First-principles data

We ran DD-PBE0 on HSE06 geometries on Cu on Si's site in 3C-SiC (F-43m) (3C polytype, charge +1, spin 1, about C3v symmetry, nucleus: C with 4 Si at 1.89 Å, 4.73 Å from the atom with the most spin, mean of 3 alike) and found that its isotropic ¹³C hyperfine coupling constant is 3.23 MHz, its dipolar part of the ¹³C hyperfine interaction, (A∥ − A_iso)/2 is 1.56 MHz and its integrated spin magnetization in the atom's Voronoi volume is 0.026 electrons. When a silver substitutional in diamond (C) (charge +1, spin 1, about C3v symmetry, nucleus: C with 4 C at 1.53 to 1.56 Å, 2.55 Å from the atom with the most spin, mean of 3 alike) is calculated with PBEsol on HSE06 geometries, the isotropic ¹³C hyperfine coupling constant is 4.92 MHz, the dipolar part of the ¹³C hyperfine interaction, (A∥ − A_iso)/2 is -0.51 MHz and the integrated spin magnetization in the atom's Voronoi volume is 0.015 electrons.